First-principles data

[r2SCAN meta-GGA] ZrTi2Ag (P4/mmm, #123): resistivity times mean free path, ρλ (in the basal plane) = 14.84 10⁻¹⁶ Ω m², resistivity times mean free path, ρλ (along c) = 20.29 10⁻¹⁶ Ω m²